FeCr(PO$_{4}$)$_{2}$ (space group C2/m, #12), (11-2) surface; PET-MAD; MLIP molecular adsorption energy of H$_{2}$O (MLIP-relaxed structures) -1.07 eV
BiInO$_{2}$F$_{2}$ (space group P2$_{1}$/c, #14); DFT-HSE06; net spin moment 0.0 μB/atom
Lu6PtCl10 (space group P-1); r2SCAN+rVV10; net spin moment 0.0 μB/atom
MgCu3 (space group R-3m), (10-14) surface; DFT-r2SCAN; specific surface energy 1.4 J/m2
V$_{3}$NiO (space group Cmcm, #63), (010) surface, treated as non-magnetic; DFT-r2SCAN; workfunction 4.2 eV
(N$_{2}$O)(CF$_{4}$)$_{2}$(PF$_{5}$)$_{5}$ (space group R3m, #160); DFT-r2SCAN; r2SCAN electronic dielectric constant 1.74
Ca$_{26}$ThC$_{27}$Se$_{9}$ (space group P3m1, #156), (11-20) surface; DFT-r2SCAN; workfunction 2.8 eV
Zn$_{2}$TiON$_{2}$ (space group P6$_{3}$mc, #186), (10-10) surface; DFT-r2SCAN; CH$_{4}$ adsorption energy ΔE$_{ads}$ in the molecular state from r2SCAN -0.50 eV